Q: What does r2SCAN+rVV10 on rev-vdW-DF2 geometries give for an ordered monolayer of the sulfonic acid C8H18O3S (R-SO3H → RSO3* + H*, R = octyl, H* on a surface anion) on clean rutile GeO2 (110) surface (remark: not checked against measurements; sensitive to the slab's thickness; a small difference, which magnifies errors; at one density or more, not every molecule is bonded to the surface)?
A: The differential reaction energy per molecule from 3.74 to 4.20 molecules/nm² (negative = favorable) is -1.4 eV.

Task: estimate the DD-PBE0 on HSE06 geometries result for La incorporated on the Zr sublattice paired with C incorporated on the O sublattice in monoclinic ZrO2 (space group #14) (charge 0, spin 1/2, on the O site with 4 Zr at a mean 2.21 Å, about C1 symmetry, nucleus: Zr with 6 O at 2.03 to 2.22 Å and 1 C at 2.54 Å, 2.54 Å from the atom with the most spin) (remark: the isotropic part is numerically unsure by about 3 MHz; the isotropic part lacks core polarization).
Answer: ⁹¹Zr isotropic hyperfine coupling constant -48.0 MHz